## HfTiTaN3 [P3m1]
PBE results
density of states within about 0.2 eV of the Fermi level: 0.392 states/eV per atom